Computed values

Calculations on monoclinic Zn<sub>3</sub>Pt<sub>6</sub>CoNi<sub>2</sub> in C2/m, No. 12 with DFT (PBEsol) yield an average of the 12 shortest interatomic distances from the Zn site of 2.671 Å.
Calculations on monoclinic In<sub>5</sub>Zn in C2/m, No. 12 with DFT (PBEsol) yield an average of the 12 shortest interatomic distances from the Zn site of 3.222 Å.
With DFT (PBEsol), we obtain for monoclinic VZn in P2<sub>1</sub>/m, No. 11 an average of the 12 shortest interatomic distances from the Zn site of 2.663 Å.
Calculations on InZn in C2/m with DFT (PBEsol) yield an average of the 12 shortest interatomic distances from the Zn site of 3.085 Å.